Cd₃Zn₃S₅Te (P3m1, trigonal) by DFT-PBEsol => C44 13.85 GPa, Poisson's ratio (Voigt–Reuss–Hill average) 0.359, polycrystalline P-wave velocity 4.212 km/s, polycrystalline shear wave velocity 1.975 km/s, Debye temperature Θ_D from the average sound velocity 232.1 K
Pt2CuAl (P4/mmm) by PET-OMAD-S (machine-learned potential) => C44 96.08 GPa, Poisson's ratio (Voigt–Reuss–Hill average) 0.313, polycrystalline P-wave velocity 4.610 km/s, polycrystalline shear wave velocity 2.405 km/s, Debye temperature Θ_D from the average sound velocity 335.6 K
Ag₃AuTe₂ (R32, rhombohedral) by DFT-PBEsol => C44 -0.15 GPa
BaAuCd3 (I4mm) by PET-OMat-S (machine-learned potential) => C44 18.29 GPa, Poisson's ratio (Voigt–Reuss–Hill average) 0.355, polycrystalline P-wave velocity 2.775 km/s, polycrystalline shear wave velocity 1.317 km/s, Debye temperature Θ_D from the average sound velocity 145.3 K
MoPt₂Ag (P4/mmm, tetragonal) by EAM (force field) => C44 49.06 GPa, Poisson's ratio (Voigt–Reuss–Hill average) 0.381, polycrystalline P-wave velocity 3.656 km/s, polycrystalline shear wave velocity 1.605 km/s, Debye temperature Θ_D from the average sound velocity 215.6 K
SrLiBi (P6̄m2, hexagonal) by PET-OMat-S (machine-learned potential) => C44 12.57 GPa, Poisson's ratio (Voigt–Reuss–Hill average) 0.223, polycrystalline P-wave velocity 3.091 km/s, polycrystalline shear wave velocity 1.845 km/s, Debye temperature Θ_D from the average sound velocity 193.7 K
La₂PdAl₆ (P3̄m1, trigonal) by PET-MAD-S 1.6 (machine-learned potential) => C44 44.03 GPa, Poisson's ratio (Voigt–Reuss–Hill average) 0.257, polycrystalline P-wave velocity 4.829 km/s, polycrystalline shear wave velocity 2.761 km/s, Debye temperature Θ_D from the average sound velocity 331.9 K
Ti₄Si₂CN (P3̄m1, trigonal) by PET-OMat-S (machine-learned potential) => C44 140.9 GPa, Poisson's ratio (Voigt–Reuss–Hill average) 0.235, polycrystalline P-wave velocity 8.505 km/s, polycrystalline shear wave velocity 5.005 km/s, Debye temperature Θ_D from the average sound velocity 708.0 K